{"formula": "β-Si₃N₄(101̄0) with surface densities of 4.5 nm⁻² for NH₂ and 4.5 nm⁻² for NH", "case": "band of the bend of NH bonded to Hf and Si (one mode per cell) at the reacting site after the step N-H* + HfCl4 → N-HfCl3* + HCl, computational cell 1.3 nm² in area", "xc": "r2SCAN+rVV10", "remark": "not checked against measurements; the product may have lower forms", "IR intensity per cell with the field normal to the surface [km/mol]": 86}
{"formula": "α-cristobalite SiO2(101) with 4.9 single silanols per nm²", "case": "band of the Si-O stretch of OH bonded to Hf and Si (mixed with the torsion of OH bonded to Si; 2 modes per cell) at the reacting site before the step Hf-O-H* + InMe3 → Hf-O-InMe2* + CH4 (earlier: HfCl4 binds at O-H and loses Cl as HCl, then H2O replaces the grafted group's Cl with OH, releasing HCl (three times)), 1.6 nm² cell", "xc": "rev-vdW-DF2", "remark": "not checked against measurements", "IR intensity per cell with the field normal to the surface [km/mol]": 29}